Computed values

In1 Sb1 Se1 (Pm)
functional: HSE06
calculated minimum direct band gap: 1.69 eV
calculated Eg^SOC: 1.31 eV